Computed values

Calculations on interstitial O in a non-crystalline In-Ga-Zn mixed oxide (In:Ga:Zn = 2:1:3 by moles of metal) (site-averaged value) with HSE06 (remark: a learned potential made the glass; not checked against measurements; it may sooner change its charge at most sites; a lower hop is often missed) yield a lowest single-hop barrier (charge 0, the O-O bond passes to another pair of O) of 1.53 eV. With HSE06 (relaxed in HSE06), we obtain for interstitial molecular O2 in amorphous In-Ga-Zn-O with In:Ga:Zn of 1:1:2 (average over sites adjacent to voids) (remark: a learned potential made the glass; not checked against measurements; it may sooner change its charge at most sites; a lower hop is often missed; one hop doesn't show how mobile it is; the sites that gave a value needn't be typical) a lowest Em (single O2 hop, q = 0) of 1.79 eV. Calculations on interstitial H in a non-crystalline In-Ga-Mg mixed oxide (In:Ga:Mg = 1:1:1 by moles of metal) (site-averaged value) with HISS (remark: a learned potential made the glass; not checked against measurements; only 9 of 18 sites gave a value; a larger cell would probably lower r2SCAN's barrier at some sites) yield a lowest activation energy for one-step transfer of H from metal to oxygen forming OH, charge -1 of 1.34 eV. With HSE06, we obtain for interstitial F in a non-crystalline In-Ga-Zn mixed oxide (In:Ga:Zn = 2:1:2 by moles of metal) (mean over 4 sites with 1 In + 2 Zn around the defect's anion) (remark: a learned potential made the glass; not checked against measurements; a lower hop is often missed; one hop doesn't show how mobile it is) a lowest single-hop migration barrier of F, charge -1 of 0.84 eV.